Calculated properties

transition-state theory on PBEsol with r²SCAN+rVV10's prefactor predicts that one Ta adatom on strained Al(111) (εxx = εyy = +1.5%) (remark: not checked against measurements; the adatom is metastable, as it's lower once it enters or rearranges the surface) has a hopping rate per path in the easiest direction at 25 °C of 1.4e+08 s⁻¹, a hopping rate per path in the easiest direction at 100 °C of 9.5e+08 s⁻¹, a hopping rate per path in the easiest direction at 250 °C of 8.7e+09 s⁻¹ and a hopping rate per path in the easiest direction at 400 °C of 3e+10 s⁻¹.

transition-state theory on PBEsol with r²SCAN+rVV10's prefactor gives a Pt adatom on Au(111) (remark: the same calculation in r2SCAN+rVV10 missed its lab check on barriers; only a scale, as the barrier is under 3 kT) a hopping rate per path in the easiest direction at 400 °C of 1.1e+11 s⁻¹.